Ag6Cu3Al2In (C2/m) / r2SCAN+D3(BJ)-ATM (remark: doubtful: it includes the strain energy of another functional's geometry) / energy of mixing ΔE_mix (reference states: Ag2CuAl and Ag2CuIn, both in space group P4/mmm) 7.421 meV atom⁻¹
PbCa (101) (No. 123), 11.2 Å film / HSE (remark: doubtful) / mean density of states in a window of roughly ±0.2 eV centred on EF 0.433 states/eV per atom
ordered WVS2.5Te1.5 (No. 156), neutral Te vacancy (site 2 of 3), 36-atom cell / HSE / mean density of states in a window of roughly ±0.4 eV centred on EF 0.157 states/eV per atom / DOS spin polarization near EF 24.53 % / net magnetic moment of the simulation cell (spin only) 6.071 μ_B / largest local magnetic moment (spin contribution) 1.288 μ_B
Tl2GeF6 (No. 225) / PET-MAD-S 1.6 (machine-learned potential) (remark: without LO-TO splitting) / highest Γ-point phonon frequency 595 cm^-1